Q: What does harmonic transition-state theory on RPBE//rev-vdW-DF2 give for the reaction cyclo[CCCH2CH2CHCHCH2CH2]* + O* → cyclo[CCCH2CH2CCHCH2CH2]* + OH* on Ir(100)?
A: The log₁₀(k_1/s⁻¹), forward step, per site with θ = 1 for each adsorbed reactant, T = 200 °C is 2.2, the log₁₀(k_1/s⁻¹), forward step, per site with θ = 1 for each adsorbed reactant, T = 300 °C is 4.1, the log₁₀(k_1/s⁻¹), forward step, per site with θ = 1 for each adsorbed reactant, T = 400 °C is 5.4 and the 300 °C reverse rate constant per site at unit coverages, log10(k/s⁻¹) is -0.2.

Task: estimate the harmonic transition-state theory on rev-vdW-DF2 result for Ru(0001): BH2OC(CF3)(CHC(CF3)(O))* -> BHOC(CF3)(CHC(CF3)(O))* + H* (remark: this method missed its lab check on barriers; a lower, chelated state may have been missed; DFT didn't follow the whole path).
Answer: log10(k_f/s⁻¹) at 200 °C 11.8, log10(k_f/s⁻¹) at 300 °C 11.9 and log10(k_f/s⁻¹) at 400 °C 12.0

Task: estimate the harmonic transition-state theory on RPBE//rev-vdW-DF2 result for loss of the acetylacetonate ligand from Al(acac)(CH3)2* giving Al(CH3)2* + acac* on Pt(111) (acac: acetylacetonate) (remark: a bond is so stretched that an adsorbate may be little more than its pieces; a reactant or product has no intact minimum; further bonds break past the saddle; the reactant is unbound in this method, so this means little).
Answer: log10(k_f/s⁻¹) at 200 °C 9.7, log10(k_f/s⁻¹) at 300 °C 10.6 and log10(k_f/s⁻¹) at 400 °C 11.2

Q: What does harmonic transition-state theory on rev-vdW-DF2 give for the reaction H2* → 2 H* on Si-terminated C54-TiSi2(111) precovered with 17.6 H per nm² (A = 1.36 nm²) (remark: this method missed its lab check on clean surfaces' barriers; the surface itself rearranges; the layer has a lower arrangement that the search missed; the barrier may be too high, as the path starts above the reactants' lowest state; the layer rearranges into a higher form than its reference, and a lower one may exist; the search may have missed a lower arrangement of the layer; may include a further rebuilding of the surface; DFT didn't follow the whole path)?
A: The log10(k_f/s⁻¹) at 200 °C is 5.3, the log10(k_f/s⁻¹) at 300 °C is 6.3, the log10(k_f/s⁻¹) at 400 °C is 7.0 and the 300 °C reverse rate constant per site at unit coverages, log10(k/s⁻¹) is 6.6.

Task: estimate the harmonic transition-state theory on r2SCAN+rVV10//rev-vdW-DF2 result for the reaction Mo(CH2CHCH2)Cp(CO)2* → Mo(CH2CHCH2)(CO)2* + (Cp)* on Mo(321) precovered with 10.8 O per nm² (A = 1.67 nm²) (remark: the same calculation in rev-vdW-DF2 missed its lab check on clean surfaces' barriers; an adsorbed state may be short-lived; it may split as it lands; the barrier may be far too high, as the path may not begin at the reactant's lowest pose; the layer rearranges into a higher form than its reference, and a lower one may exist; the path may rise further; only an estimate, as no saddle converged; may be too fast, as any rise to the separated fragments isn't counted).
Answer: log10(k_f/s⁻¹) at 200 °C 0.7, log10(k_f/s⁻¹) at 300 °C 2.1 and log10(k_f/s⁻¹) at 400 °C 3.1

Q: What does harmonic transition-state theory on rev-vdW-DF2 give for the reaction Rh(C2H4)2(acac)* → Rh(C2H4)(acac)* + C2H4* on Rh(211) precovered with 5.6 CH3 per nm² (1.78 nm² cell, acac: acetylacetonate) (remark: this method missed its lab check on clean surfaces' barriers; DFT didn't follow the whole path; may be too fast, as any rise to the separated fragments isn't counted)?
A: The log10(k_f/s⁻¹) at 200 °C is 9.7, the log10(k_f/s⁻¹) at 300 °C is 10.3, the log10(k_f/s⁻¹) at 400 °C is 10.7 and the log10 of the reactive uptake coefficient at 300 °C, excluding site blocking by the layer is -2.1.

Task: estimate the harmonic transition-state theory on r2SCAN+rVV10//rev-vdW-DF2 result for the reaction Al(CH3CH(CH2)CH3)3* → Al(CH3CH(CH2)CH3)2* + CH3CH(CH2)CH3* on Al-terminated θ-CuAl2(001) (remark: the same calculation in rev-vdW-DF2 missed its lab check on barriers; no saddle, as the path falls straight to the products).
Answer: log10(k_f/s⁻¹) at 200 °C 10.0, log10(k_f/s⁻¹) at 300 °C 10.4, log10(k_f/s⁻¹) at 400 °C 10.6 and 300 °C reverse rate constant per site at unit coverages, log10(k/s⁻¹) 8.7

Task: estimate the harmonic transition-state theory on rev-vdW-DF2 result for conversion of the ring species cyclo[C(CHCH2)CHCHCHCH]* to cyclo[C(CHCH)CHCHCHCH]* with release of H* onto Al/Ru-terminated RuAl(110) (remark: this method missed its lab check on barriers).
Answer: log10(k_f/s⁻¹) at 200 °C 11.6, log10(k_f/s⁻¹) at 300 °C 11.9, log10(k_f/s⁻¹) at 400 °C 12.1 and 300 °C reverse rate constant per site at unit coverages, log10(k/s⁻¹) 8.9